Calculated properties

Compound & Symmetry & Theory & E_form [eV atom⁻¹] \\
\hline
KPbInF6 & Imma & r2SCAN & -2.74 \\
Pb4InSb3O13 & R3m & r2SCAN & -1.57 \\
Pd2PtAu & P4/mmm & r2SCAN & -0.05 \\
Y2ZrIr4Ga3 & P-4m2 & r2SCAN & -0.85 \\